compound	space group	theory	result
NaCN2H	Pbcm	DFT (r2SCAN)	elastic constant (C44) 13.2 GPa; elastic constant (C55) 13.7 GPa; elastic constant (C66) 15.6 GPa
C4H12AgCsN2O8S4	C2/c	r2SCAN+rVV10	field gradient Vzz (N) -8.71 ×10²¹ V/m²; field gradient's asymmetry (N) 0.79; quadrupole coupling size (N) 4.30 MHz; highest NQR line (N) 4.08 MHz
RbRuF6	R-3m	DFT (r2SCAN)	mean spins with what they induce (Ru) 3 μB
BaV8O21	P-1	DFT (r2SCAN)	electron density of states mass 2.7 m_e; effective density of conduction states at 300 K 1.1e+20 per cm³; distance to the next conduction band 0.59 eV; hole mass 5.8 m_e; hole density of states mass 6.2 m_e; effective density of valence states at 300 K 3.9e+20 per cm³